## gaseous SnH3(NMe2)
PBE0-D3(BJ) results
shortest Sn-H distance, centre to ligand: 1.707 Å
upper end of the range of central Sn to ligand H distances: 1.721 Å
distance from the central Sn to the ligand N atom: 2.032 Å
partial charge on the central Sn from IAO population analysis: 0.82 e
net Bader charge on the Sn center: 1.59 e

## gaseous SnH2(OMe), name: dihydrido(methoxo)tin
ωB97X-D3(BJ) results
minimum Sn–H distance between central atom and ligand: 1.716 Å
center-to-ligand d_max(Sn–H): 1.727 Å
d(Sn–O): 1.969 Å
H–Sn–H valence angle: 112 °
smallest hydrogen–tin–oxygen angle: 103 °
θ_max(H–Sn–O): 105 °

## gaseous SnH(vinyl)⁺, doublet, rearranged, cation of: hydrido(vinyl)tin
ωB97X-D3(BJ) results
minimum Sn-H distance: 2.914 Å
minimum Sn-C distance: 2.465 Å

## gaseous SnH2(PH3)⁻, doublet, in loosely held pieces, anion of: dihydrido(phosphine)tin
ωB97X-D3(BJ) results
minimum Sn-H distance: 1.799 Å
d(Sn–P): 3.959 Å

## gaseous SnH3Ph⁻, doublet, anion of: trihydrido(phenyl)tin
ωB97X-D3(BJ) results
remark: the ion is at best metastable
minimum Sn–H distance between central atom and ligand: 1.757 Å
center-to-ligand d_max(Sn–H): 1.880 Å
center–ligand internuclear distance R(Sn–C): 2.203 Å
smallest carbon–tin–hydrogen angle: 90 °
θ_max(C–Sn–H): 103 °
θ_min(H–Sn–H): 96 °

## gaseous SnH3(NEtMe)
PBE0-D3(BJ) results
shortest Sn-H distance, centre to ligand: 1.706 Å
upper end of the range of central Sn to ligand H distances: 1.721 Å
distance from the central Sn to the ligand N atom: 2.040 Å
partial charge on the central Sn from IAO population analysis: 0.81 e
net Bader charge on the Sn center: 1.59 e